diamond cubic elemental silicon, complex of Al on a lattice site and a Na interstitial, minimum-energy configuration at every charge state by r²SCAN => relaxation volume in charge state 0 19.1 Å³, strain derivative of the formation energy in charge state 0 under tensile biaxial strain in the (001) plane -146 meV/%, dE_f/dε for uniaxial stress ∥ [110] (ε > 0 in tension, q = 0, min. over orientations) -73 meV/%, strain sensitivity of the defect formation energy under [110] uniaxial tensile stress, signed maximum over orientations (q = 0) -64 meV/%
monoclinic HfO2 (P21/c), Si on Hf's site next to interstitial O, in its lowest form at each charge by DD-r²SCAN (remark: not checked against measurements) => relaxation volume for q = -2, E_F at the VBM -0.9 Å³, relaxation volume ΔV_rel of the -2 charge state, Fermi energy at the conduction band edge -3.4 Å³, dΔE_f/dε for (001) in-plane biaxial strain (positive in tension), q = -2, ε_F = 0 at the VBM 52 meV/%, ∂E_form/∂ε for [100] uniaxial loading with free lateral relaxation, tensile strain positive, charge -2, Fermi energy at the VBM -36 meV/%